Calculated properties

At the PBE level, PdV₆ (space group #148) shows a ΔEf of 0.08 eV atom⁻¹.
According to r2SCAN+U, GaZnLiF₆ (space group #163) has a theoretical Eg^dir of 5.70 eV.